DFT results

Compound; Symmetry; System; Theory; Remark; Result
Ru; P63/mmc; Te on Ru's site at the I2 stacking fault on (0001); PBEsol on r2SCAN geometries; "not checked against measurements; the reference site may not be converged"; segregation energy (on the site nearest the fault plane, negative if bound) -0.852 eV
α-Al2O3; R-3c; C on O's site next to Ga on Al's site, charge -2, atom: Al with 3 O at 1.77 to 1.84 Å and 1 C at 1.99 Å, part of the defect; r2SCAN; -; "Bader charge of Al (ground state) 2.46 e; change in the Bader charge of Al (from the perfect crystal) -0.06 e"